HSE06 on r2SCAN geometries run on low-density a-InGaZnO4 (ρ = 5.53 g/cm³), H atom (neighbours In at 2.23 Å (which has 5 O); nearest O at 1.76 and 2.51 Å; H at 2.27 Å) at an O vacancy holding two H (charge +1; as two H on metals; the missing O was bonded to 2 In, 1 Ga and 1 Zn; nearest metals Ga at 1.7 Å, Zn at 2.0 Å, In at 2.6 Å, In at 2.9 Å and Ga at 3.1 Å) (remark: a learned potential made the glass; the structure isn't a minimum in HSE06; this form is never the stable one in HSE06) finished: ¹H Fermi contact hyperfine coupling = 882 MHz, weakest principal hyperfine coupling to the hydrogen-1 nucleus = 877 MHz, intermediate-magnitude principal value of the ¹H hyperfine tensor = 885 MHz, ¹H hyperfine coupling tensor principal component (largest in magnitude) = 886 MHz